Computed values

formula & space group & case & measured & theory & remark & result \\
\hline
Au6 Ba1 Ge1 & R-3m, no. 166 & (10-10) facet, 9.8 Å slab & - & HSE06 hybrid DFT & - & work function 3.7 eV \\
CuGeO3 & - & Li substituting for Cu in a sheet, 1 in 6 & - & r2SCAN meta-GGA & - & electron affinity 6.9 eV \\
Cu1 Pt1 Sc1 & I4mm, no. 107 & (100) facet, 8.4 Å slab & - & DFT (PBEsol) & - & work function 3.9 eV \\
S4 Si1 Sr2 & Ama2, no. 40 & neutral interstitial Li atom (Li(i)), 28-atom supercell & - & DFT-LDA & doubtful & net spin moment of the cell 0.336 μB; largest spin moment on one atom 0.083 μB \\
Ge2 Sn1 & C2/m, no. 12 & (001) facet, H-capped slab of thickness 8.2 Å & - & WC & - & ionization potential 4.1 eV \\
TaCrN & P31m & (10-10) surface, 17.5 Å film & - & DFT-LDA & doubtful: it includes the strain energy of another functional's geometry & surface energy 3.1 J/m² \\
B1 YN & - & - & a = 4.877 Å (NaCl type, 296 K) & DFT (PBEsol) & - & lattice constant a 4.857 Å \\
Hf1 Nb2 O9 Sr3 & P4/mmm, no. 123 & neutral O monovacancy (V(O)) (site 2 of 4), 30-atom supercell & - & PBEsol+DMFT & - & largest lasting moment of a d shell in the paramagnet 0.168 μB; largest instantaneous moment of a d shell 1.496 μB \\
Co1 P1 Pd1 & P4/nmm, no. 129 & substitutional Ni on the Co site (Ni(Co)), 1 of 8 replaced & - & r2SCAN+rVV10 & - & substitution energy 0.2 eV \\
Ba1 Mg2 N2 O8 & P-3, no. 147 & - & - & r2SCAN meta-GGA & - & energy of formation -1.4 eV per atom \\
Ga2 In3 Te5 & C2/m, no. 12 & neutral antisite Te on the Ga sublattice (Te(Ga)), 30-atom supercell, referenced to the pure elements & - & r2SCAN+D3(BJ)-ATM & - & defect formation energy 0.9 eV \\
Cl3 Li2 Tl1 & P-4m2, no. 115 & - & - & WC & - & volume 23 Å³ per atom \\
RhTeBr & P21/m & - & - & EV93 & doubtful & mean electronic relative permittivity 14.66; long-wavelength refractive index (mean over directions) 3.829 \\
Al3 Co1 & P63/mmc, no. 194 & (0001) facet, 3.7 Å slab & - & DFT (PBEsol) & - & density of states within about 0.2 eV of the Fermi level 0.817 states/eV per atom; spin polarisation near the Fermi level 55.75 %; largest spin moment on one atom 0.431 μB \\
Ca2LaAu2 & P4/mbm & (101) surface, 7.6 Å film & - & HSE06 hybrid DFT & doubtful: it includes the strain energy of another functional's geometry & surface energy 0.8 J/m² \\
N4 Sc3 Ti1 & Cmmm, no. 65 & - & - & AM05 & - & density of states within about 0.4 eV of the Fermi level 0.191 states/eV per atom \\